Calculated properties

Compound & Case & Theory & Remark & Result \\
\hline
amorphous Si2N2O with 1.7 NH2, 3.4 OH and 3.4 NH per nm² & reaction O-H* + Si2H6 → O-SiH3* + SiH4, 1.18 nm² cell, gas at 10 Pa & transition-state theory on ωB97M-V//r2SCAN+rVV10 & r2SCAN+rVV10 missed its lab check on sticking probabilities; its edge-sharing tetrahedra may be unusually reactive; one patch of a glass that a learned potential made; the slab has a lower form; with estimated vibrations & log10(k/s⁻¹) from the adsorbed state at 250 °C -4.9 \\
gas-phase dissociative ionization e⁻ + WO2Me2 → W(O)Me2 + O⁺ + 2 e⁻ & - & B2GP-PLYP-D3(BJ)//ωB97X-D3(BJ) & not checked against measurements; a ground state's spin is unsure & 0 K thermochemical threshold energy 21.58 eV \\
CH3C(CH)O(ads) on CoSi2(111) with Si termination & - & rev-vdW-DF2 & - & shortest C–Si bond length between adsorbate and surface 1.98 angstrom; shortest C–Co bond length between adsorbate and surface 2.04 angstrom; shortest O–Si bond length between adsorbate and surface 1.77 angstrom; largest C-H bond length inside the adsorbate 1.10 angstrom; largest C-C bond length inside the adsorbate 1.49 angstrom; intra-adsorbate C–O bond length 1.32 angstrom \\
Ru(CH3C(O)CHC(CH2)O)(acac)2 adsorbed on Ru(10-15) & acac: acetylacetonate & rev-vdW-DF2 & this method missed its lab check & formation energy w.r.t. Ru(s) + CH4(g) + H2O(g) + H2(g) 11.29 eV \\
few-layer WS2 (N = 3) with AbA CaC AcA stacking order & sites lettered from the bottom, anions in capitals & optB86b-vdW & not checked against measurements & interplanar spacing across the van der Waals gap between layers 1 and 2 from the bottom 3.069 angstrom; interplanar spacing across the van der Waals gap between layers 2 and 3 from the bottom 3.077 angstrom \\
gaseous CF3CF=CHF & name: (Z)-1,2,3,3,3-pentafluoropropene & PBE0-D3(BJ)//ωB97X-D3(BJ) & this method's mean absolute error is over its lab check's limit; the ion is twisted about the double bond; the ion is at best metastable & electron affinity E(optimized neutral) − E(optimized anion) -0.01 eV \\
non-polar orthorhombic (Pbcn) HfO2 with Lu on 3.12% of the cation sites and Nb on 3.12% of the cation sites & stress-free, one quasi-random Hf30LuNbO64 cell & r2SCAN+rVV10 & - & cell volume divided by the number of cation sites 36.48 Å^3 \\
bare W(110) & reaction HfCp(NMe2)3 → C11H22HfN3* + H* (by C-H scission; HfCp(NMe2)3 = (cyclopentadienyl)tris(dimethylamido)hafnium) at a full inhibitor layer of ethanol (bound by EtOH → C2H5O* + ½ H2; 6.7 per nm²), less one molecule per cell,, 1.48 nm² cell, gas at 10 Pa & transition-state theory on rev-vdW-DF2//r2SCAN+rVV10 & not checked against measurements; its electronic state is in doubt; the inhibitors move aside, over an unknown barrier; the reference layer relaxed to a lower form; with estimated vibrations & Arrhenius activation energy Ea with the adsorbed state as initial state, T = 250 °C 2.29 eV; log10(k/s⁻¹) from the adsorbed state at 250 °C -13.9 \\
ZrO2 (polar orthorhombic, No. 29) doped with Ca and Ta on 3.12% and 6.25% of the cation sites respectively & stress-free, one quasi-random Zr29Ta2CaO64 cell & LDA & not checked against measurements & a-axis lattice parameter 5.212 angstrom; lattice parameter b 5.011 angstrom; lattice constant c 5.030 angstrom \\
acid dissociation [Ni(NO3)(H2O)5]⁺ ⇌ [Ni(NO3)(OH)(H2O)4] + H⁺ in water & ligand, in any protonation state: nitrate & LC-ωPBE-D3(BJ)/SMD//B3LYP-D4 with no outer waters and a literature proton hydration energy & the same calculation in ωB97M-V/SMD missed its lab check; the method's mean absolute error on like measurements is 4.1 log units & negative base-10 logarithm of the acid dissociation constant at 25 °C 13.7 \\
bilayer of WSSe (S-W-Se from the bottom) on MoSSe (S-Mo-Se from the bottom) midway between AbA BcB and AbA CaC stacking & sites lettered from the bottom, anions in capitals, strained to a common lattice & HSE06-D3(BJ) on r2SCAN+rVV10 geometries & not checked against measurements & potential step (top vacuum minus bottom vacuum) 1497.5 mV \\
sixth transition state in the aqueous cleavage of the Si-N bond of Si(NH2)2F-NHSiH3 (a cluster model of silicon nitride) by water (helped by HF) & 3 further explicit waters, etchant at 1 mol/L, associative path; at this point: 2 H transfers & ωB97M-V/SMD//B3LYP-D4 & - & Wiberg bond index of the Si–N bond to the leaving group 0.56; IAO partial charge of the central Si 1.81 e; IAO charge on the leaving N -1.09 e \\
the gas-phase dissociative electron attachment e⁻ + BMe2(OAc) → BMe(OAc)⁻ + CH3 & - & ωB97M-V//ωB97X-D3(BJ) & not checked against measurements & 0 K thermochemical threshold energy 2.84 eV \\
180° DW parallel to (10-10) in R3c LiTaO3 & the X wall, at +3% biaxial strain across the polar axis & HSE06 on r2SCAN+rVV10 geometries & not checked against measurements & computed band-gap energy (of a single domain, on the supercell's k-mesh) 5.28 eV; computed band-gap energy (with the walls, on the supercell's k-mesh) 4.86 eV; VBM shift relative to a single domain 0.07 eV; conduction band offset relative to a single domain -0.35 eV \\
reaction RuO2Br2(g) + e⁻ → RuOBr2⁺(g) + O(g) + 2e⁻ & - & PBE0-D3(BJ)//ωB97X-D3(BJ) & not checked against measurements & 0 K thermochemical threshold energy 13.07 eV \\
the third transition state in the aqueous cleavage of the Si-Ge bond of SiF3-GeH3 (a cluster model of SiGe) by OH⁻ & 3 further explicit waters, etchant at 1 mol/L, associative path; at this point: Si-Ge breaks & ωB97M-V/SMD//B3LYP-D4 & - & Wiberg bond index of the Si–Ge bond to the leaving group 0.18; IAO partial charge of the central Si 2.04 e; IAO charge on the leaving Ge -0.34 e \\